DFT results

formula & space group & system & method & remark & result \\
\hline
initially bare β-Si3N4(10-10), after adsorbing 3.0 Cl per nm² & - & reaction 1/2 Cl2(g) → Cl(surface), 1.32 nm² cell & r2SCAN+rVV10 & not checked against measurements; a rebuilt layer, which a real surface needn't reach & coverage-averaged reaction energy, 0 → this coverage -3.20 eV; mean reaction energy between 1.5 nm⁻² and this coverage -3.02 eV \\
ordered Ga₀.₁₂₅Al₀.₈₇₅N & Cm, No. 8 & Ni_Al center, an ordered alloy, on the 2a site with 4 N neighbours at a mean 1.90 Å & DFT-HSE06 & this method missed its lab check on levels & emission FWHM at 300 K for electron capture in charge state 0 0.58 eV \\
underdense amorphous InGaZnO₄ of density 4.75 g/cm³ & - & Zn atom (neighbours O at 1.89, 1.96, 1.96 and 2.07 Å; nearest metal Ga at 2.99 Å; 5.54 Å from the defect) at an O vacancy holding one H (charge 0; as H on metal; the missing O was bonded to 2 In and 1 Zn; nearest metals Zn at 1.7 Å, In at 2.3 Å, In at 2.4 Å, Ga at 3.2 Å and Ga at 3.7 Å) & LAK on r2SCAN geometries & not checked against measurements; a learned potential made the glass; the isotropic part lacks core polarization; this form is never the stable one in HSE06 & Fermi contact term a_iso for ⁶⁷Zn 11.0 MHz; principal ⁶⁷Zn hyperfine coupling constant of smallest magnitude 9.9 MHz; ⁶⁷Zn HFC tensor principal value of intermediate magnitude 10.3 MHz; ⁶⁷Zn hyperfine coupling Azz (largest-magnitude principal value) 12.9 MHz \\
the aqueous cleavage of the Y-O bond of Y(OH)2(H2O)-OY(OH)2(H2O) (a cluster model of Y2O3) by HF2⁻ & - & 3 further explicit waters, etchant at 1 mol/L, an alternative to the lowest path found, a path on which the metal first binds the new group & ωB97M-V/C-PCM//B3LYP-D4 & this method missed its lab check; the metal has fewer neighbors than in many solids, so may react far more easily than its film; the metal may hold too few waters; ωB97M-V's barriers on metals are below measured ones; forms with a further bridge, which can be much lower, were left out & overall free-energy barrier ΔG‡ (25 °C, largest climb from the reactants or any earlier minimum) 66.5 kJ/mol \\
aqueous reaction of H₂SO₄ with Si(NH₂)₃–NHSiH₃ (a molecular model of silicon nitride) to cleave the Si–N linkage & - & 3 further explicit waters, etchant at 1 mol/L, its parts already together, associative path & PBE0-D3(BJ)/SMD//B3LYP-D4 & this method missed its lab check; in ωB97M-V/SMD it lies below a neighboring minimum, so is no barrier from that side & ΔG(separated reactants → TS2) at 25 °C (H transfer) -58.8 kJ/mol; G_rel (TS5, H transfer, 25 °C, zero at separated reactants) -87.0 kJ/mol; Gibbs energy of the sixth transition state relative to the separated reactants (H transfer, 25 °C) -82.3 kJ/mol \\
gas-phase reaction Al(CH3CH(CH2)CH3)Br2 → Al(CH3CHCH2)Br2 + CH3 & - & - & r2SCAN-D4//PBE0-D3(BJ) & not checked against measurements & enthalpy of reaction at 298 K 290.0 kJ/mol \\
Mo(110) whose terrace holds 8.0 F atoms per nm² & - & etch step *MoOF2 + *F → MoOF3(g) (the Mo is an adatom, and takes F from the terrace), 1.12 nm² cell & rev-vdW-DF2//r2SCAN+rVV10 & not checked against measurements; a structure isn't fully relaxed & E_rxn to the adsorbed product state 0.21 eV; E(adsorbed product, lowest form found) − E(reactant state) -0.13 eV \\
diamond cubic silicon & - & Zn_Si-Ge_Si complex, charge -1, spin 1/2, about Cs symmetry, nucleus: Si with 4 Si at 2.36 Å, 5.91 Å from the atom with the most spin, mean of 2 alike & DFT-HSE06 & sensitive to the k-mesh; the isotropic part lacks core polarization & weakest principal silicon-29 hyperfine coupling -4.82 MHz; ²⁹Si principal hyperfine coupling constant (intermediate in magnitude) -5.16 MHz; ²⁹Si principal hyperfine coupling constant of largest magnitude -10.7 MHz \\